compound  space group  method  volume [Å³ per atom]
Ru2PtNi  Cmmm  PBE  14